Simulation summary

We ran r2SCAN+rVV10 on Ra5N3 in C2/m and found that its ρ is 7.32 g/cc, its E_hull (compound itself excluded from the hull) is 58 meV per atom, its cohesive energy (E_coh) is 3.24 eV/atom and its DOS(E_F) is 0.24 per eV per atom.

When PdTl2(110) in I4/mcm is calculated with r2SCAN (remark: on the second side of (110), O next to Pd and Tl, H to Pd), the H2O dissociation barrier starting from the gas-phase molecule at the r2SCAN level is 1.00 eV, the energy barrier for H2O dissociation from the molecularly adsorbed state (r²SCAN) is 1.24 eV and the E_TS for H2O dissociation in r2SCAN is 1.00 eV.

We ran r2SCAN on Sr13La2Cu2Pd2Ti6O35 in Cm and found that its bulk elastic modulus is 149 GPa.

We ran r2SCAN on RuSb2O6 in P42/mnm and found that its theoretical bandgap is 0.00 eV.